Computed values

v2-sregTM run on MgAuP (P63/mmc) finished: density of states within about 0.2 eV of the Fermi level = 0.188 states/eV per atom
r²SCAN+D4 run on Au3BiO6 (Cmmm, orthorhombic) finished: density of states within about 0.2 eV of the Fermi level = 0.480 states/eV per atom
BEEF-vdW run on Hf2RuGe2 (P4/mbm, tetragonal) finished: density of states within about 0.2 eV of the Fermi level = 0.333 states/eV per atom
HSE12s run on AsSb (Fm-3m, cubic) (remark: doubtful: the k-mesh, or the interpolation on it, may be too coarse) finished: density of states within about 0.2 eV of the Fermi level = 0.198 states/eV per atom, mean Fermi velocity = 7.070 10⁵ m/s
PBEsol run on NaBe4Sb3 (R-3m, rhombohedral) finished: density of states within about 0.2 eV of the Fermi level = 0.124 states/eV per atom
HSE06 run on Sc4AsSe4 (C2/m, monoclinic), on the lattice of Sc4AsTe4 finished: density of states within about 0.2 eV of the Fermi level = 0.312 states/eV per atom
HSE06 run on RhNi7 (Fm-3m, cubic) finished: density of states within about 0.2 eV of the Fermi level = 0.368 states/eV per atom, spin polarisation near the Fermi level = -26.81 %, largest spin moment on one atom = 1.153 μB
HSE06 run on B2 CoFe (Pm-3m), +1.6% uniaxial strain along [001], other dimensions held finished: density of states within about 0.2 eV of the Fermi level = 0.159 states/eV per atom, spin polarisation near the Fermi level = 48.93 %, largest spin moment on one atom = 3.304 μB; vs experiment: unstrained Fe0.5Co0.5 (B2, Pm-3m): ordered moment 3 μB (for Fe, ordered alloy, approximate value, polarised neutron diffraction)
AM05 run on MoRh8 (I4/mmm, tetragonal) finished: density of states within about 0.2 eV of the Fermi level = 1.016 states/eV per atom
TPSS run on Mg2CoSn (P63/mmc), +1% biaxial strain in the (0001) plane, other dimensions held finished: density of states within about 0.2 eV of the Fermi level = 0.601 states/eV per atom
MS0 run on Sc2AsTe (P63/mmc, hexagonal) finished: density of states within about 0.2 eV of the Fermi level = 0.510 states/eV per atom
PBEsol run on ZrRuCo4 (F-43m, cubic), -2% biaxial strain in the (001) plane finished: density of states within about 0.2 eV of the Fermi level = 1.130 states/eV per atom, spin polarisation near the Fermi level = -53.08 %, largest spin moment on one atom = 1.415 μB, mean in-plane stress, positive in tension = -7.024 GPa